First-principles data

| formula | space group | theory | result |
|---|---|---|---|
| zinc nickel titanium oxide (ZnNiTiO<sub>4</sub>) | P4<sub>1</sub>22, tetragonal | r2SCAN+U | hole mass (in the ab plane) 18 m_e; hole mass (along c) 4.9 m_e |
| CaSO<sub>4</sub>·2H<sub>2</sub>O | C2/c, monoclinic | r2SCAN+rVV10 | hole mass (at 12° from a) 3.6 m_e; hole mass (at 12° from the normal to the ab plane) 12 m_e |
| tavorite Li<sub>2</sub>FeV(PO<sub>4</sub>)<sub>2</sub>F<sub>2</sub> | - | r2SCAN+U | hole mass (at 19° from [101]) 10 m_e; hole mass (at 2° from [10−1]) 25 m_e |
| thallium manganese scandium telluride (TlMnScTe<sub>3</sub>) | Cmcm, orthorhombic | r2SCAN+rVV10 | hole mass (along b) 0.44 m_e; hole mass (along a) 0.55 m_e; hole mass (along c) 1.7 m_e |